{"compound": "tetragonal magnesium zirconium titanium nitride (MgZr2TiN)", "space_group": "P4/mmm, no. 123", "method": "r²SCAN", "ΔHf [eV/atom]": -0.81}
{"compound": "rhombohedral holmium beryllium arsenide (HoBe3As3)", "space_group": "R-3, no. 148", "method": "r²SCAN", "ΔHf [eV/atom]": -0.66}